Within HISS, the (110) facet of potassium vanadium chloride (KVCl₆) (space group F4̄3m) (6.8 Å film) is found to have an electron affinity of 6.03 eV.
The (110) facet of tantalum selenide (Ta₂Se₃) (space group P2₁/m) (8.9 Å film) was studied in PBEsol, where its work function equals 3.65 eV.
A Hg-on-In substitution (Hg_In) in Nb-In compound Nb₃In (space group P4/mmm) (1 in 8) was studied in SevenNet-0 (machine-learned potential), where its substitution energy equals 0.54 eV.
Within PBEsol, Ag2GaAl4 (space group R-3m) is found to have a bulk modulus of 91 GPa.